Calculated properties

r2SCAN+U run on Ba3CoNb2O9 in P-3m1 finished: shear modulus of elasticity = 77 GPa, Young modulus = 198 GPa
r²SCAN run on orthorhombic TaGe in Pnma, no. 62 finished: shear modulus of elasticity = 54 GPa, Young modulus = 148 GPa
r²SCAN run on SrCu4Al6 in P-6m2 finished: shear modulus of elasticity = 59 GPa, Young modulus = 146 GPa
r²SCAN run on rhombohedral Mg6Li7 in R-3m, no. 166 finished: shear modulus of elasticity = 15 GPa, Young modulus = 38 GPa